Vacancy-assisted Ti migration in MoP (P-6m2, #187) (on Mo's site, paired with a vacancy of Mo) was studied in optB86b-vdW on r2SCAN geometries (remark: the same calculation in r2SCAN missed its lab check; a structure wasn't relaxed in its final electronic state; a saddle isn't fully relaxed), where its activation energy of diffusion at a fixed vacancy concentration equals 3.96 eV.
An O atom (in CH2O2; bonded to C, and to Si of the surface) of reacted HCOOH (inserted into a surface Si-Si bond) on Si(100)-(2×1) with every dimer capped by one NH2 and one H, the NH2 groups aligned on one side of the row (coverage 0.85 per nm²) was studied in r2SCAN ΔSCF on r2SCAN+rVV10 geometries (remark: not checked against measurements; other products may be lower), where its ΔBE(O 1s) vs. O bonded to C in HCOOH(g) equals -2.95 eV, its initial-state component of the O 1s binding energy shift with respect to O bound to C in gaseous HCOOH equals -0.11 eV and its final-state effect on the O 1s core-electron binding energy shift from O bonded to C in gaseous HCOOH equals -2.84 eV.
Within HSE, the point defect Se_O in bixbyite In2O3 (net spin 1 μB at charge +3 and 0 μB at charge +2, in a metastable form at charge +3) (remark: it has rearranged away from the named sites; one charge is never the lowest (negative U); the host also self-traps holes; such barriers missed their lab check, and real ones can be far lower) is found to have a classical hole capture barrier at charge +2 from the configuration coordinate diagram of 0.19 eV and a ΔE_b for h⁺ capture (Marcus), initial charge state +2 of 0.19 eV.
Within rev-vdW-DF2, CH3NC(CH3)N* → CH3CNCH3* + N* on the Ni/Si-terminated NiSi(010) surface (lattice parameters b < a < c) (remark: this method missed its lab check) is found to have a transition-state energy relative to the adsorbed reactant of 0.99 eV.
the Rh(CF3C(O)CC(CF3)O)(CO)2/Rh(100) adsorption system was studied in rev-vdW-DF2, where its shortest Rh(adsorbate)–Rh(surface) bond length equals 2.58 Å, its minimum bond length from adsorbed-species carbon to surface rhodium equals 2.01 Å, its minimum bond length from adsorbed-species oxygen to surface rhodium equals 2.07 Å, its length of the longest Rh-C bond within the adsorbed species equals 2.04 Å, its length of the longest C-O bond within the adsorbed species equals 1.35 Å and its r(Rh–O) within the adsorbate equals 2.15 Å.
Within r2SCAN on r2SCAN+rVV10 geometries, a C atom (in CH3F4W; bonded to 3 H and W) of the adsorbed product of the step O-WF5* + AlMe3 → O-WMeF4* + AlMe2F (earlier: WF6 binds at O-H and loses F as HF) on (101)-oriented α-cristobalite SiO2 with a single-silanol surface concentration of 4.9 × 10¹⁴ cm⁻² (coverage 0.61 per nm²) (remark: the product may have lower forms) is found to have a ground-state partial charge on C from Bader analysis of -0.43 e, a final-state partial charge on C from Bader analysis, including the charge of the core hole of -1.21 e and a number of electrons gained by the adsorbate on core-hole formation from Bader analysis, which overestimates the charge transfer of 0.14.
the intermediate in the aqueous oxidation of the Si-H bond of SiH3-H by H2O2 with F⁻ (3 further explicit waters, etchant at 1 mol/L, its parts already together, multistep oxidation; at this point: adduct) was studied in B3LYP-D4/C-PCM, where its r(Si–H_leaving) equals 1.496 Å, its Si–O distance to the incoming group equals 2.041 Å and its angle of the new bond relative to the bond to the leaving group equals 79 degrees.
Within scalar-relativistic LDA, the Ta + Pb system (two neutral atoms in free space) (lowest electronic state found, head-on collision, by centre-of-mass energy) (remark: not checked against measurements; lacks spin-orbit coupling, which matters here) is found to have a minimum interatomic separation R_min in a collision at 1 eV of 2.027 Å, a minimum interatomic separation R_min in a collision at 3 eV of 1.949 Å, a minimum interatomic separation R_min in a collision at 10 eV of 1.781 Å, a minimum interatomic separation R_min in a collision at 30 eV of 1.561 Å and a minimum interatomic separation R_min in a collision at 100 eV of 1.280 Å.
An O atom (bonded to 1 Ga and 3 Zn; to 4 Zn without the defect; 3.75 Å from the defect) at interstitial H (charge +1; as a hydroxyl; nearest metals Zn at 2.3 Å, Zn at 2.4 Å, Ga at 2.6 Å, Zn at 2.7 Å and Zn at 3.1 Å) in amorphous ternary oxide containing gallium and zinc in a mole ratio of 1 to 2 was studied in r²SCAN (remark: not checked against measurements; a learned potential made the glass; includes a lasting rearrangement of the glass; without the cell's charged background, about 0.2 eV higher per unit of positive charge; with the core hole its sign may differ), where its O 1s binding energy shift in the initial-state approximation, relative to the O mean in the pristine film equals 0.50 eV and its initial-state O 1s core-level binding energy shift relative to the same atom in the defect-free structure equals 0.40 eV.
The (Fe_Ga + B_Ga) complex in wurtzite GaN (net spin 4 μB at charge +1 and 5 μB at charge 0) was studied in DD-r2SCAN (remark: may be a broken-symmetry spin state; such values missed their lab check), where its effective phonon energy at charge +1, +1/0 configuration coordinate equals 36 meV, its reorganisation energy λ for q = 0, starting at the q = +1 equilibrium geometry equals 1.09 eV, its Huang–Rhys factor in charge state 0, starting from the geometry of charge state +1 equals 18, its effective phonon energy at charge 0, +1/0 configuration coordinate equals 58 meV and its spectral width of the emission at T = 0 K (e⁻ capture, initial q = +1) equals 0.33 eV.
Al(CH3)3Cl* → Al(CH3)3* + Cl* on the Al-terminated NiAl(100) surface was studied in optB88-vdW//rev-vdW-DF2 (remark: the same calculation in rev-vdW-DF2 missed its lab check; a bond is so stretched that an adsorbate may be little more than its pieces), where its transition-state energy relative to the adsorbed reactant equals 0.00 eV.
Within r2SCAN+rVV10, the band of the Mo-Cl stretch of Cl bonded to Mo (mixed with the skeletal bend at Mo bonded to Cl and three O; one mode per cell) at the reacting site after the step O-H* + MoO2Cl2 → O-MoO2Cl* + HCl on hydroxyl-bearing (111) face of Y2O3 (bixbyite structure) with 3.1 OH per nm² in bridging sites (1.9 nm² cell) (remark: such values missed their lab check in r2SCAN+rVV10; the product may have lower forms) is found to have a harmonic frequency of 450 cm-1 and a harmonic wavenumber ν̃ of the deuterated analogue (D instead of H) of 452 cm-1.
Within LAK on r2SCAN geometries, an O atom (neighbours Ga at 1.81 Å (which has 4 O), Zn at 1.94 Å (4 O), Zn at 1.96 Å (3 O); 2.27 Å from the defect) at an O vacancy (charge +1; the missing O was bonded to 2 Ga and 2 Zn; nearest metals Zn at 1.8 Å, Zn at 1.8 Å, Ga at 2.1 Å, Ga at 2.4 Å and Ga at 3.5 Å) in amorphous ternary oxide containing gallium and zinc in a mole ratio of 2 to 1 (remark: a learned potential made the glass; this form is never the stable one in HSE06) is found to have a local s spin magnetization inside the PAW sphere of 0.009 electrons and a p contribution to the atom's net spin in its projector augmented-wave (PAW) sphere of 0.050 electrons.
Within LAK on r2SCAN geometries, cubic BN (F-43m) with Se on 3.12% of the N sites (2.7×10²¹ cm⁻³) (periodic array of neutral dopants, at the undoped r2SCAN lattice, no spin-orbit coupling) (remark: the same calculation in HSE06 missed its lab check) is found to have a calculated shift in bandgap energy from the undoped to the doped crystal (host-like band edges) of -0.432 eV.
Within r2SCAN+rVV10, (Ca, Hf)-codoped w-Al0.75Sc0.25N with Ca on 8.33% and Hf on 8.33% of cation sites (stress-free, one quasi-random Al28Sc12Hf4Ca4N48 cell, uniform polarization reversal through the layered hexagonal structure) (remark: not checked against measurements) is found to have a switching barrier E_b of 79.9 meV per formula unit, a total energy change on polarization reversal with the dopant configuration frozen of 10.2 meV per formula unit and a P_s along c (ΔP/2) of 101.7 μC cm⁻².
Within r2SCAN+rVV10, the reaction PH3(g) → PH2* + H* (dissociative adsorption) at the two atoms of one dimer (bare As and bare As) on clean AlAs(001)-c(4×4)β surface (the dimer is the middle one of its block, 1.28 nm² cell) is found to have a ZPE correction to the activation energy relative to the adsorbed state of -0.10 eV, a ZPE correction to the TS energy (relative to separated reactants) of -0.06 eV and a ΔE_ZPE for reactant adsorption before reaction of 0.04 eV.
Within r2SCAN with semicore states, an O atom (bonded to 4 In at 2.09 to 2.32 Å) in amorphous ternary oxide containing indium and gallium in a mole ratio of 2 to 1 (defect-free, quenched sample 5) (remark: such values missed their lab check; a learned potential made the glass; the sign means little, as η is near 1) is found to have a ¹⁷O quadrupole coupling constant (C_Q) of -1.40 MHz.
Within PBEsol on r2SCAN+rVV10 geometries, (001)-oriented polar orthorhombic HfO2 (space group Pca2_1) between short-circuited (111)-oriented gold electrodes (8 cation planes thick, fcc Au strained to fit the film, abrupt single-domain model, polarization counted from cubic fluorite) (remark: the same calculation in r2SCAN+rVV10 missed its lab check; an electrode reconstructed; includes any change in the interface's bonding) is found to have an n-type SBH difference between polarization states (away from minus toward the electrode) of -0.12 eV.
Within r2SCAN + a Boltzmann size-effect model, Nb3B4 (Immm, #71) ((100) top surface, current in that plane and perpendicular to [010], single crystal with fully diffuse surfaces) (remark: not checked against measurements; its bulk resistivity comes from a calculation that missed its lab check) is found to have an electrical resistivity as a 5 nm thin film at 295 K of 23.5 micro-ohm cm, an electrical resistivity as a 10 nm thin film at 295 K of 17.5 micro-ohm cm and an electrical resistivity as a 20 nm thin film at 295 K of 14.3 micro-ohm cm.
Within HSE, the point defect Re_Ti in rutile TiO2 (P42/mnm, #136) (remark: spin-orbit coupling matters here, and is left out; less sure for a partly filled d or f shell; a charge may not be stable; the host's gap is unsure) is found to have a transition level ε(2+/+) measured from the VBM of 2.30 eV and a transition level ε(2+/+) measured down from the CBM of 1.11 eV.
A Ga atom (bonded to 4 O; 2.70 Å from the defect) at an O vacancy holding one H (charge -1; as H on metal; the missing O was bonded to 3 Ga; nearest metals Ga at 1.9 Å, Ga at 2.1 Å, Ga at 2.4 Å, Ga at 2.7 Å and Ga at 3.4 Å) in amorphous In-Ga oxide (In:Ga = 1:2) was studied in HSE06 on r2SCAN geometries (remark: such values missed their lab check; a learned potential made the glass; it may ionize in a larger cell; metals trap two of the electrons, and in HSE06 such forms are almost never as stable as charge +1), where its ⁷¹Ga C_Q equals -22.9 MHz.
Within LC-ωPBE-D3(BJ)/SMD//B3LYP-D4, Si-Si bond cleavage in Si(SiH3)F2-SiH3 (a cluster model of silicon) by OH⁻ in aqueous solution (2 further explicit waters, etchant at 1 mol/L, associative path) (remark: this method missed its lab check; the change with temperature is unreliable) is found to have a log₁₀(k_TST/s⁻¹) per bond (80 °C, [etchant] = 1 M) of 4.9.
Within r2SCAN-D4//ωB97X-D3(BJ), the reactant complex of the gas-phase reaction Si(CH3)2(N(CH3)2)2 + Si(NH2)(OSiH3)3 → Si(CH3)2(NH2)(N(CH3)2) + Si(OSiH3)3(N(CH3)2) (singlet; second reactant: a molecular model of an amino group on oxide; surface modeled: silicon oxynitride) (remark: not checked against measurements) is found to have a H − H(separated reactants) at 298 K of -30.9 kJ/mol.
initially bare Ge(100), with buckled dimers (p(2×2)), after adsorbing 0.8 HCl per nm² (1.28 nm² cell) was studied in RPBE//r2SCAN+rVV10 (remark: r2SCAN+rVV10 missed its lab check on level shifts), where its shift of the vacuum level from the unmodified surface, relative to the potential deep in the slab equals 0.27 eV.
a 6-layer stack of BN in Ab Bc Ca Bc Ca Bc stacking (sites lettered from the bottom, anions in capitals) was studied in DFT-LDA (remark: not checked against measurements), where its electrostatic potential offset of layer 2 relative to layer 1 (averaged over each layer's atoms, layers labelled from the bottom) equals 163.4 mV, its electrostatic potential offset of layer 3 relative to layer 2 (averaged over each layer's atoms, layers labelled from the bottom) equals 141.8 mV, its electrostatic potential offset of layer 4 relative to layer 3 (averaged over each layer's atoms, layers labelled from the bottom) equals -136.7 mV, its electrostatic potential offset of layer 5 relative to layer 4 (averaged over each layer's atoms, layers labelled from the bottom) equals 136.5 mV and its electrostatic potential offset of layer 6 relative to layer 5 (averaged over each layer's atoms, layers labelled from the bottom) equals -157.2 mV.
A primary Mo recoil in MoS2 (2H polytype, bonded to 6 S, 150-atom cell at 0 K, at r2SCAN+rVV10's lattice, kicked along [-1 0.5 0.5 0.29], 24° from pointing at a bonded neighbour, on a line that passes 1.0 Å from the S atom 2.2 Å ahead, one trajectory after a recoil of 20.6 eV) was studied in r2SCAN molecular dynamics, where its potential energy increase ΔU with respect to the ideal lattice after 6.56 fs equals 2.29 eV, its potential energy increase ΔU with respect to the ideal lattice after 10.36 fs equals 5.18 eV, its potential energy increase ΔU with respect to the ideal lattice after 14.64 fs equals 7.62 eV, its potential energy increase ΔU with respect to the ideal lattice after 21.34 fs equals 7.56 eV, its potential energy increase ΔU with respect to the ideal lattice after 30.1 fs equals 8.58 eV and its potential energy increase ΔU with respect to the ideal lattice after 46.75 fs equals 12.35 eV.
The (N_O + Mg_Al) complex in α-Al2O3 (charge -1, spin 1/2, about C1 symmetry, nucleus: Al with 1 N at 1.88 Å and 5 O at 1.88 to 1.97 Å, 1.88 Å from the atom with the most spin) was studied in r2SCAN on HSE06 geometries (remark: the isotropic part lacks core polarization), where its isotropic ²⁷Al HFCC equals -28.7 MHz and its ²⁷Al anisotropic hyperfine constant b (A∥ = a + 2b) equals 1.26 MHz.
B2H6 adsorbed on bare rutile-phase SnO2(110) (coverage 0.78 per nm², intact) was studied in r2SCAN+rVV10 (remark: not checked against measurements; depends on the slab's thickness; at best metastable, as a reacted form is lower in r2SCAN+rVV10), where its adsorption energy, negative when adsorption is favourable equals -0.85 eV.
Within rev-vdW-DF2//r2SCAN+rVV10, the reaction N-H* + Ta(NtBu)(NMe2)3 → N-Ta(NtBu)(NMe2)2* + HNMe2 (first ligand exchange) on β-Si3N4(0001) slab with 6.0 NH2 and 6.0 NH surface sites per nm² (1.50 nm² cell) (remark: not checked against measurements) is found to have an initial-state adsorption energy ΔE_ads (negative if energetically favourable) of -0.78 eV, a reaction energy with reactants and products at infinite separation of -0.53 eV, a reaction energy from isolated reactants to adsorbed products (before desorption) of -0.56 eV and an energy required to desorb the gaseous product of 0.03 eV.
Within LAK on r2SCAN geometries, β-Ga2O3:Pb (C2/m) with [Pb] = 1.6×10²¹ cm⁻³ (4.17% of the Ga sites) (periodic array of neutral dopants, site beside 6 O, at the undoped r2SCAN lattice, site symmetry m, no spin-orbit coupling) (remark: not checked against measurements; another form is close in energy, and other methods may prefer it) is found to have a calculated average energy above E_v of the dopant-induced gap band in the majority-spin channel of 2.28 eV, a calculated lowest energy of the dopant-induced majority-spin band in the gap, referenced to the top of the valence band of 1.95 eV, a calculated top of the spin-up (majority) in-gap impurity band, referenced to the valence band top of 2.37 eV, an occupied fraction of the impurity-derived majority-spin gap states of 100 %, a degree of localisation on Pb of the majority-spin impurity band in the gap of 38 % and a weight of the majority-spin in-gap impurity band on the neighbors of Pb of 50 %.
Within HSE06 on r2SCAN+rVV10 geometries, AlN:Mg,Si (16.7 and 16.7 cat%, respectively), layered hexagonal structure with the layers fixed flat (clamped to the wurtzite phase's (0001) plane at +2% biaxial strain, one quasi-random Al32Mg8Si8N48 cell) (remark: this method missed its lab check) is found to have a calculated band gap (counting any defect levels) of 4.24 eV.
Within RPBE-D3(0) on r2SCAN+rVV10 geometries, one Br atom on unsupported pristine monolayer WSe2 in the 1H phase (where it lands) is found to have a total magnetic moment of 1 Bohr magnetons.